First-principles data

SiBr₂ on the silicon-terminated (021) surface of C49-phase TiSi₂ (lattice parameters a < c < b) | optB88-vdW//rev-vdW-DF2 (remark: the same calculation in rev-vdW-DF2 missed its lab check on binding energies; some starts fell apart, so it may be short-lived) | adsorption free energy in the harmonic approximation at 200 °C and 10 Pa -0.79 eV | adsorption free energy in the harmonic approximation at 300 °C and 10 Pa -0.52 eV | adsorption free energy in the harmonic approximation at 400 °C and 10 Pa -0.26 eV
otherwise bare anatase TiO₂(101) slab carrying 2.6 adsorbed HBr per nm², 1.16 nm² cell | HSE06//r2SCAN+rVV10 | valence band maximum of the slab's upper half relative to vacuum -7.79 eV | lowest unoccupied state in the upper half of the slab, referenced to the vacuum level -5.26 eV